Calculated properties

Gd$_4$Te$_7$ [P$\bar{4}$m2, tetragonal]
functional: r²SCAN
density: 7.39 g cm⁻³
energy relative to the most stable decomposition products: 42 meV/atom
crystal binding energy relative to isolated atoms: 4.38 eV/atom
electronic DOS g(E$_F$): 0.10 per eV per atom

GeHgK$_2$Te$_4$ [I$\bar{4}$2m, tetragonal], neutral V$_{\mathrm{Te}}$, Te-rich
functional: r²SCAN
defect formation enthalpy ΔH$_f$: 1.1 eV

As$_8$Ga$_9$N [P1, triclinic]
functional: r²SCAN
net spin moment: 0.0 μB per atom

NaAlSi3O8 [P-1], neutral O vacancy
functional: r²SCAN
net magnetic moment of the vacancy supercell relative to the pristine supercell: 0.00 μB

monoclinic CaGa$_2$O$_4$, (100) face
functional: r²SCAN
surface energy per unit area: 1.2 J m⁻²

Fe$_{48}$Sn$_{15}$Zn [Fmm2, orthorhombic]
functional: r²SCAN
volume: 14 Å³ per atom

NaRb$_2$SbSe$_4$ [I$\bar{4}$2m, tetragonal]
functional: r²SCAN+rVV10
shear modulus: 9 GPa
Young's modulus E: 23 GPa

Al$_3$C$_5$Hf$_3$ [P6$_3$/mmc, hexagonal], H$_{\mathrm{i}}$
functional: r²SCAN
interstitial hydrogen binding energy: -1.29 eV
lattice volume expansion due to a single hydrogen interstitial: 3.0 Å³
net cell magnetic moment change ΔM for one added H atom: 0.00 μB